Computed values

r2SCAN+rVV10 gives atomic N adsorbed on θ-TaN(0001), with a full layer of NH in the places of the next N (coverage 1.12 per nm²) (remark: an idealized termination; a bond of the surface opens) a shortest bond from adsorbate N to surface Ta of 2.09 Å and a shortest bond from adsorbate N to surface N of 1.31 Å.